Simulation summary

La3Ga8Al3 (space group Immm) | DFT-r2SCAN (remark: metallic, and in good metals electrons carry most of the heat) | ratio of bulk to shear moduli (K/G) 1.58 | longitudinal elastic wave velocity (v_l) 4.69 km/s | shear-wave speed c_s 2.75 km/s | average sound velocity 3.05 km/s | T_D 333 K | minimum lattice thermal conductivity 0.76 W/m·K
FeGe₃Sc₃ (space group C2/m, #12) | DFT-r2SCAN (remark: metallic, and in good metals electrons carry most of the heat) | ratio of bulk to shear moduli (K/G) 1.55 | longitudinal elastic wave velocity (v_l) 5.85 km/s | shear-wave speed c_s 3.45 km/s | average sound velocity 3.82 km/s | T_D 434 K | minimum lattice thermal conductivity 1.0 W/m·K
Ti6VAl5 (space group P2/m) | DFT-r2SCAN (remark: metallic, and in good metals electrons carry most of the heat) | ratio of bulk to shear moduli (K/G) 1.71 | longitudinal elastic wave velocity (v_l) 7.10 km/s | shear-wave speed c_s 4.07 km/s | average sound velocity 4.52 km/s | T_D 532 K | minimum lattice thermal conductivity 1.3 W/m·K
Ba₃Ga₂Si₂ (space group Immm, #71) | DFT-r2SCAN (remark: metallic, and in good metals electrons carry most of the heat) | ratio of bulk to shear moduli (K/G) 1.54 | longitudinal elastic wave velocity (v_l) 3.88 km/s | shear-wave speed c_s 2.29 km/s | average sound velocity 2.53 km/s | T_D 241 K | minimum lattice thermal conductivity 0.48 W/m·K
Au₄Ga₃Sn₃ (space group P3m1, #156) | DFT-r2SCAN (remark: metallic, and in good metals electrons carry most of the heat) | ratio of bulk to shear moduli (K/G) 4.04 | longitudinal elastic wave velocity (v_l) 3.22 km/s | shear-wave speed c_s 1.39 km/s | average sound velocity 1.57 km/s | T_D 168 K | minimum lattice thermal conductivity 0.43 W/m·K
Zr3TiZn8 (space group R3m) | DFT-r2SCAN (remark: metallic, and in good metals electrons carry most of the heat) | ratio of bulk to shear moduli (K/G) 1.58 | longitudinal elastic wave velocity (v_l) 5.39 km/s | shear-wave speed c_s 3.16 km/s | average sound velocity 3.50 km/s | T_D 413 K | minimum lattice thermal conductivity 1.0 W/m·K
AlAuCr₄S₈ (space group F4̄3m, #216) | DFT-r2SCAN | ratio of bulk to shear moduli (K/G) 2.42 | longitudinal elastic wave velocity (v_l) 5.80 km/s | shear-wave speed c_s 2.99 km/s | average sound velocity 3.35 km/s | T_D 379 K | minimum lattice thermal conductivity 0.95 W/m·K
SrGa2Te4 (space group Cccm) | r2SCAN+rVV10 | ratio of bulk to shear moduli (K/G) 1.58 | longitudinal elastic wave velocity (v_l) 3.13 km/s | shear-wave speed c_s 1.83 km/s | average sound velocity 2.03 km/s | T_D 189 K | minimum lattice thermal conductivity 0.37 W/m·K
MgNi₂Sn₄ (space group R3̄m, #166) | DFT-r2SCAN (remark: metallic, and in good metals electrons carry most of the heat) | ratio of bulk to shear moduli (K/G) 1.82 | longitudinal elastic wave velocity (v_l) 4.32 km/s | shear-wave speed c_s 2.43 km/s | average sound velocity 2.70 km/s | T_D 294 K | minimum lattice thermal conductivity 0.68 W/m·K
YSiF7 (space group P21) | DFT-r2SCAN | ratio of bulk to shear moduli (K/G) 1.65 | longitudinal elastic wave velocity (v_l) 5.95 km/s | shear-wave speed c_s 3.44 km/s | average sound velocity 3.82 km/s | T_D 492 K | minimum lattice thermal conductivity 1.3 W/m·K
CaCu₂Ge₂Sr (space group P3̄m1, #164) | DFT-r2SCAN (remark: metallic, and in good metals electrons carry most of the heat) | ratio of bulk to shear moduli (K/G) 2.15 | longitudinal elastic wave velocity (v_l) 4.38 km/s | shear-wave speed c_s 2.35 km/s | average sound velocity 2.62 km/s | T_D 279 K | minimum lattice thermal conductivity 0.64 W/m·K
Co₂Ga₃Hf₃Ni (space group P6̄2m, #189) | DFT-r2SCAN (remark: metallic, and in good metals electrons carry most of the heat) | ratio of bulk to shear moduli (K/G) 1.93 | longitudinal elastic wave velocity (v_l) 4.90 km/s | shear-wave speed c_s 2.71 km/s | average sound velocity 3.02 km/s | T_D 364 K | minimum lattice thermal conductivity 0.94 W/m·K